First-principles data

Ca5Bi3F (I4/mcm), V_F, in the growth that favours it most; r²SCAN+rVV10 with HSE06 band edges (remark: further charges may be stable); defect formation energy with EF halfway between the VBM and CBM 0.53 eV
alpha-Al2O3 (R-3c), Sb on Al's site, in the growth that favours it most; r²SCAN with HSE06 band edges (remark: further charges may be stable); defect formation energy with EF halfway between the VBM and CBM 3.81 eV
wolfram (Im-3m), V_W^{×}, W-rich; r2SCAN; unrelaxed defect formation energy 3.73 eV; change in total magnetic moment 0.0 μ_B
NaPt3B (P6/mmm), (10-11) surface plane, top layer half a layer of Na, then 3 Pt; r2SCAN; outward displacement of the outermost Na atoms relative to the slab centre 0.27 Å
magnesium carbodiimide (R-3m), self-trapped hole (STH); r2SCAN; polaron self-trapping energy 0.18 eV; height of the level above the top of the valence band 1.34 eV; lattice distortion energy 1.16 eV; hopping barrier 0.06 eV
NbVS5 (P2_1/m); r²SCAN+rVV10; out-of-plane distance between a layer's outermost nuclei 7.27 Å; interlayer d-spacing of the bulk 7.98 Å; minimum interatomic separation between neighbouring layers 3.25 Å
MgBe2S3 (Cc), Ni_Mg; r²SCAN with HSE06 band edges; 0–0 transition energy for hole capture starting from charge state -1 2.74 eV; lattice relaxation energy for hole capture by the -1 charge state 0.31 eV; mean phonon energy ħω for hole capture at q = -1 56 meV; HR factor S, lower limit (h⁺ capture, charge state -1) 5.5; classical barrier ΔEb for non-radiative hole capture in the -1 charge state 4.79 eV; vertical emission energy for radiative hole capture by the -1 state 2.44 eV
Ta2O3(TeO3)2 (P2_1/c), Tb_Te, site 4e at 0.46 0.06 0.83, in the growth that favours it most; r²SCAN with HSE06 band edges; defect formation energy with EF halfway between the VBM and CBM 1.99 eV